{"formula": "low-density a-InGaZnO4 (ρ = 5.24 g/cm³)", "case": "Zn atom (bonded to 4 O at 1.90 to 2.14 Å), defect-free, melt-quenched sample 7", "xc": "LAK on r2SCAN geometries", "remark": "such values missed their lab check; a learned potential made the glass", "quadrupole coupling C_Q of ⁶⁷Zn [MHz]": -22.6}
{"formula": "amorphous In-Ga-Zn oxide (In:Ga:Zn = 1:1:4)", "case": "Zn atom (bonded to 4 O; 3.96 Å from the defect) at an O vacancy (charge 0; the missing O was bonded to 4 Zn; nearest metals Zn at 1.7 Å, Zn at 1.9 Å, Zn at 1.9 Å, Zn at 3.0 Å and In at 3.4 Å)", "xc": "HSE06 on r2SCAN geometries", "remark": "such values missed their lab check; a learned potential made the glass", "quadrupole coupling C_Q of ⁶⁷Zn [MHz]": 23.3}
{"formula": "In-Ga-Zn oxide (amorphous, 1:3:2 metal atomic ratio)", "case": "Zn atom (bonded to 4 O; 3.59 Å from the defect) at an O vacancy holding one H (charge -1; as H on metal; the missing O was bonded to 1 In, 1 Ga and 2 Zn; nearest metals Ga at 1.5 Å, Zn at 1.9 Å, Zn at 2.6 Å, In at 2.7 Å and Ga at 3.6 Å)", "xc": "r²SCAN", "remark": "such values missed their lab check; a learned potential made the glass; it may ionize in a larger cell; metals trap two of the electrons, and in HSE06 such forms are almost never as stable as charge +1", "quadrupole coupling C_Q of ⁶⁷Zn [MHz]": 22.7, "field-gradient asymmetry η": 0.61}
{"formula": "In-Ga-Zn oxide (amorphous, 3:1:2 metal atomic ratio)", "case": "Zn atom (bonded to 4 O; 3.58 Å from the defect) at an O vacancy (charge 0; the missing O was bonded to 2 In and 1 Ga; nearest metals Ga at 1.5 Å, In at 1.8 Å, In at 2.5 Å, Ga at 3.4 Å and Zn at 3.5 Å)", "xc": "HSE06 on r2SCAN geometries", "remark": "such values missed their lab check; a learned potential made the glass; the sign means little, as η is near 1", "quadrupole coupling C_Q of ⁶⁷Zn [MHz]": 19.0}
{"formula": "amorphous Ga-Zn-O with Ga:Zn = 1:5", "case": "Zn atom (bonded to 4 O; 3.99 Å from the defect) at an O vacancy holding two H (charge 0; as two H on metals; the missing O was bonded to 2 Ga and 1 Zn; nearest metals Ga at 1.7 Å, Zn at 1.9 Å, Ga at 2.9 Å, Zn at 3.4 Å and Zn at 3.6 Å)", "xc": "HSE06 on r2SCAN geometries", "remark": "such values missed their lab check; a learned potential made the glass; includes a lasting rearrangement of the glass", "quadrupole coupling C_Q of ⁶⁷Zn [MHz]": 27.1}
{"formula": "amorphous In-Zn-O with In:Zn = 1:3", "case": "Zn atom (bonded to 3 O; to 4 O without the defect; 2.52 Å from the defect) at an O vacancy (charge +2; the missing O was bonded to 4 Zn; nearest metals Zn at 2.4 Å, Zn at 2.5 Å, Zn at 2.6 Å, Zn at 2.6 Å and Zn at 3.3 Å)", "xc": "LAK on r2SCAN geometries", "remark": "such values missed their lab check; a learned potential made the glass; includes a lasting rearrangement of the glass", "quadrupole coupling C_Q of ⁶⁷Zn [MHz]": 54.9}
{"formula": "In-Ga-Zn oxide (amorphous, 5:1:6 metal atomic ratio)", "case": "Zn atom (bonded to 4 O; 3.12 Å from the defect) at an O vacancy (charge 0; the missing O was bonded to 2 In and 2 Zn; nearest metals Zn at 1.7 Å, In at 1.8 Å, In at 2.0 Å, Zn at 2.4 Å and Zn at 3.1 Å)", "xc": "HSE06 on r2SCAN geometries", "remark": "such values missed their lab check; a learned potential made the glass", "quadrupole coupling C_Q of ⁶⁷Zn [MHz]": -16.0}
{"formula": "In-Ga-Zn oxide (amorphous, 1:3:6 metal atomic ratio)", "case": "Zn atom (bonded to 4 O; 3.46 Å from the defect) at an O vacancy holding one H (charge -1; as H on metal; the missing O was bonded to 1 In, 1 Ga and 2 Zn; nearest metals Ga at 1.9 Å, Zn at 2.0 Å, Zn at 2.3 Å, In at 2.9 Å and Zn at 3.5 Å)", "xc": "HSE06 on r2SCAN geometries", "remark": "such values missed their lab check; a learned potential made the glass; it may ionize in a larger cell; metals trap two of the electrons, and in HSE06 such forms are almost never as stable as charge +1", "quadrupole coupling C_Q of ⁶⁷Zn [MHz]": 20.0}
{"formula": "In-Ga-Zn oxide (amorphous, 3:2:1 metal atomic ratio)", "case": "Zn atom (bonded to 5 O at 1.89 to 2.42 Å), defect-free, melt-quenched sample 1", "xc": "HSE06 on r2SCAN geometries", "remark": "such values missed their lab check; a learned potential made the glass", "quadrupole coupling C_Q of ⁶⁷Zn [MHz]": -25.6}
{"formula": "In-Ga-Zn oxide (amorphous, 1:2:1 metal atomic ratio)", "case": "Zn atom (bonded to 4 O; 3.90 Å from the defect) at an O vacancy holding one H (charge +1; as H on metal; the missing O was bonded to 1 In, 2 Ga and 1 Zn; nearest metals Ga at 1.8 Å, Ga at 2.1 Å, In at 2.2 Å, Zn at 2.4 Å and Zn at 3.6 Å)", "xc": "HSE06 on r2SCAN geometries", "remark": "such values missed their lab check; a learned potential made the glass", "quadrupole coupling C_Q of ⁶⁷Zn [MHz]": -23.0}
{"formula": "In-Ga-Zn oxide (amorphous, 1:1:2 metal atomic ratio)", "case": "Zn atom (bonded to 4 O; 3.61 Å from the defect) at interstitial H (charge -1; as a hydroxyl; nearest metals Zn at 2.4 Å, Zn at 2.4 Å, Zn at 2.5 Å, Ga at 2.8 Å and In at 3.0 Å)", "xc": "r²SCAN", "remark": "such values missed their lab check; a learned potential made the glass; it may ionize in a larger cell; metals trap two of the electrons, and in HSE06 such forms are almost never as stable as charge +1", "quadrupole coupling C_Q of ⁶⁷Zn [MHz]": 13.3, "field-gradient asymmetry η": 0.72}
{"formula": "In-Ga-Zn oxide (amorphous, 4:2:3 metal atomic ratio)", "case": "Zn atom (bonded to 4 O; to 5 O without the defect; 2.34 Å from the defect) at an O vacancy (charge +2; the missing O was bonded to 1 In, 1 Ga and 2 Zn; nearest metals Zn at 2.3 Å, Zn at 2.3 Å, Ga at 2.9 Å, Ga at 3.2 Å and In at 3.7 Å)", "xc": "LAK on r2SCAN geometries", "remark": "such values missed their lab check; a learned potential made the glass; includes a lasting rearrangement of the glass", "quadrupole coupling C_Q of ⁶⁷Zn [MHz]": 34.1}